Calculated properties

crystal & symmetry & case & theory & remark & result & measured \\
\hline
Mg$_{2}$HgZn$_{2}$Se$_{5}$ & I-4m2 & P = 1 GPa & HSE06 & - & calculated E$_{g}$ (direct) 1.960 eV & - \\
CaTl$_{2}$Te$_{4}$ & Cccm & fixed CaIn$_{2}$Te$_{4}$ cell & r2SCAN & doubtful: the gap is so narrow that the bands may be crossed or inverted & calculated E$_{g}$ (direct) 0.316 eV & - \\
zinc zirconate & Pnma & - & GW (G0W0 from r2SCAN) & - & calculated E$_{g}$ (direct) 4.709 eV & - \\
stannite CCdTS & - & ε_[001] = +1.2%, uniaxial & PBE0 & - & calculated E$_{g}$ (direct) 1.894 eV; ΔE vs. the undeformed cell 0.423 meV per atom; tension-positive uniaxial stress 0.538 GPa & unstrained Cu2CdSnS4 (tetragonal, I-42m): band gap 1.39 eV \\
CuAlTe2 & Pm & at 0.5 GPa & rVV10 & - & calculated E$_{g}$ (direct) 0.719 eV & CuAlTe2 (chalcopyrite, I-42d) at ambient pressure: band gap 2.06 eV (300 K) \\
cadmium selenide & R3m & uniaxial ε_[1-100] = -3%, ε$_{⊥}$ = 0 & HSE06 & - & calculated E$_{g}$ (direct) 1.516 eV; ΔE vs. the undeformed cell 6.093 meV per atom; tension-positive uniaxial stress -2.259 GPa & unstrained CdSe (hexagonal, P63mc): band gap 1.8 eV \\
gallia & Pnma & fixed Sc$_{2}$O$_{3}$ cell & HSE06 & doubtful: the cells may differ in a second way, such as a distortion that only some of them made, so their differences needn't come from the stated change & calculated E$_{g}$ (direct) 2.706 eV & unstrained Ga2O3 (β, C2/m): smallest direct gap 4.9 eV (ARPES) \\
HfSn3O8 & P-4m2 & - & HSE06 & - & calculated E$_{g}$ (direct) 4.219 eV & - \\